Calculated properties

compound; method; remark; result
CCHCC on Ru(0001); rev-vdW-DF2; -; "net adsorbate charge (Bader partitioning of the electron density) -1.07 e; ΔWF on adsorption, 1.02 nm² per adsorbate -0.25 eV; highest unscaled harmonic adsorbate frequency ω_max 3081 cm-1"
SiCl3 on Mo(321); rev-vdW-DF2; some starts fell apart, so it may be short-lived; "net adsorbate charge (Bader partitioning of the electron density) -0.78 e; ΔWF on adsorption, 1.11 nm² per adsorbate -0.32 eV; highest unscaled harmonic adsorbate frequency ω_max 372 cm-1"